Calculated properties

GaP in P-6m2, at 1.5 GPa | rev-vdW-DF2 | DOS within ~0.2 eV of E_F: 0.108 states/eV per atom | enthalpy relative to the P63/mmc phase: -35.32 meV/atom
Sc2ZnPb in P4/mmm | DFT (PBE) | DOS within ~0.2 eV of E_F: 0.698 states/eV per atom | ⟨v_F⟩: 3.157 10⁵ m/s
MnFeCo3Ni3 in R-3m | DFT (PBEsol) | DOS within ~0.2 eV of E_F: 1.178 states/eV per atom | degree of spin polarisation around E_F: -12.00 % | maximum local spin moment: 2.714 μB
ZnGeNAs in P3m1, at 7.5 GPa | PBE+D3 | DOS within ~0.2 eV of E_F: 0.478 states/eV per atom
Sr2TiNbO6 in P4/mmm | WC | DOS within ~0.2 eV of E_F: 0.210 states/eV per atom
rutile WO2 in P42/mnm, +3% biaxial strain in the (001) plane | LAK | DOS within ~0.2 eV of E_F: 0.195 states/eV per atom
CaZrPd2Pb in Cmmm | DFT (PBEsol) | DOS within ~0.2 eV of E_F: 0.509 states/eV per atom
Ge2Si3C3Sn2 in R3m | optB88-vdW | DOS within ~0.2 eV of E_F: 0.168 states/eV per atom
CoSi in Fm-3m | revPBE | DOS within ~0.2 eV of E_F: 0.767 states/eV per atom | ⟨v_F⟩: 4.238 10⁵ m/s | relative energy E_rel (reference: P213 structure): 696.8 meV/atom
HgPbBi2 in P3m1 | LDA (VWN) | DOS within ~0.2 eV of E_F: 0.341 states/eV per atom
PbHgSSe in P4/mmm | DFT (PBEsol) | DOS within ~0.2 eV of E_F: 0.234 states/eV per atom | ⟨v_F⟩: 7.245 10⁵ m/s | polycrystalline shear modulus in the Voigt-Reuss-Hill approximation: 23.25 GPa | E_VRH: 61.94 GPa | single-crystal elastic constant C11: 83.83 GPa | single-crystal elastic constant C12: 53.43 GPa
fluorite-type PtAl2, +2% biaxial strain in the (001) plane, other dimensions held | r2SCAN meta-GGA | DOS within ~0.2 eV of E_F: 0.389 states/eV per atom | ⟨v_F⟩: 10.21 10⁵ m/s
ordered TiGaSn0.5Ge0.5 in P4mm, -3.6% biaxial strain in the (001) plane | DFT-LDA | DOS within ~0.2 eV of E_F: 0.525 states/eV per atom
TaMoN2 in Pmm2, on the lattice of TaNbN2 | r2SCAN meta-GGA | DOS within ~0.2 eV of E_F: 0.403 states/eV per atom | ⟨v_F⟩: 4.264 10⁵ m/s
rock-salt HfN in Fm-3m | RPBE | DOS within ~0.2 eV of E_F: 0.312 states/eV per atom | ⟨v_F⟩: 10.74 10⁵ m/s
D019 Ti3In | LAK (remark: doubtful) | DOS within ~0.2 eV of E_F: 0.696 states/eV per atom
AuCu2 in I4/mmm, -1% uniaxial strain along [110] | DFT (PBEsol) | DOS within ~0.2 eV of E_F: 0.302 states/eV per atom | ⟨v_F⟩: 10.31 10⁵ m/s | strain-induced change in total energy: 0.484 meV/atom | uniaxial stress σ (positive in tension): -1.153 GPa
C40 TaGe2, +0.75% biaxial strain in the (0001) plane | DFT (PBE) | DOS within ~0.2 eV of E_F: 0.370 states/eV per atom
PtCu3 in C2/m, +4.5% shear strain between [100] and [010] | DFT (PBE) | DOS within ~0.2 eV of E_F: 0.367 states/eV per atom | ⟨v_F⟩: 6.632 10⁵ m/s
Pb2CuS3 in P-6 | r2SCAN meta-GGA | DOS within ~0.2 eV of E_F: 0.751 states/eV per atom
Li2AuGe in F-43m, +1.6% uniaxial strain along [001], other dimensions held | DFT (PBE) | DOS within ~0.2 eV of E_F: 0.268 states/eV per atom | ⟨v_F⟩: 9.426 10⁵ m/s | strain-induced change in total energy: 0.824 meV/atom | uniaxial stress σ (positive in tension): 1.159 GPa
ordered TaW0.5Mo1.5 in Amm2 | PW91 | DOS within ~0.2 eV of E_F: 0.510 states/eV per atom
TaMoNbWN4 in Pmm2, +3% shear strain between [100] and [010] | r2SCAN meta-GGA | DOS within ~0.2 eV of E_F: 0.382 states/eV per atom | strain-induced change in total energy: 5.112 meV/atom | shear stress component: 5.222 GPa
NaCl-type CeSb, +2% biaxial strain in the (001) plane | DFT (PBEsol) (remark: doubtful) | DOS within ~0.2 eV of E_F: 3.418 states/eV per atom | degree of spin polarisation around E_F: 89.04 %